- RuSi₂ (Fm3̄m, No. 225), same cell size and shape as CoSi₂: SevenNet-l3i5 (machine-learned potential) second-order elastic constant C11 156.4 GPa, second-order elastic constant C12 218.8 GPa, second-order elastic constant C44 -80.50 GPa
- ZrO₂ (P4₂/nmc, No. 137), (001) biaxial strain, ε = -3.6%: rigid-ion Morse (force field) (remark: doubtful) lowest ω_opt(Γ) (< 0 if imaginary) 505.2 cm⁻¹
- Na3InF6 (Fm-3m), at 5 GPa: HSE06@PBE calculated Eg 7.13 eV
- β-ReCl4 (P2/c), +1% uniaxial strain along [001]: PBE+D3(BJ) average volume per atom 24.2 Å3/atom
- MgSiN2 (R-3m): r²SCAN (remark: doubtful: it includes the strain energy of another functional's geometry) total energy with respect to the Pna21 structure 290.8 meV/atom
- CdMnTe₂ (P3m1, No. 156): GGA-PBE (remark: not the ground state) CBM effective mass 1.14 mₑ
- CoCuSbP (P3m1), +1% biaxial strain in the (11-20) plane: r²SCAN D(E) averaged from about 0.2 eV below to about 0.2 eV above EF 0.488 states/eV per atom, ⟨vF⟩ 5.346 10⁵ m/s, E_strained − E_unstrained 1.526 meV/atom, average in-plane stress (tensile positive) 1.546 GPa
- Zr₅CrN₆ (Pmmm, No. 47): optB88-vdW D(E) averaged from about 0.4 eV below to about 0.4 eV above EF 0.340 states/eV per atom, spin polarisation in the vicinity of the Fermi level 1.47 %, highest spin magnetic moment among all atomic sites 2.518 μ_B